First-principles data

Task: estimate the r²SCAN+rVV10 result for monoclinic Tl3Pr2AcS6 (C2/m).
Answer: mean energy of the filled actinium 5f states measured from the valence band edge -3.23 eV, number of electrons in occupied 3p states per S atom 4.7 and mean energy of the filled sulfur 3p states measured from the valence band edge -2.19 eV